{"compound": "NaYP2Se6", "space_group": "P-1", "method": "r²SCAN+rVV10", "average QTAIM charge of Na [e]": 0.87, "average QTAIM charge of Y [e]": 1.97, "average QTAIM charge of P [e]": 0.41, "average QTAIM charge of Se [e]": -0.61}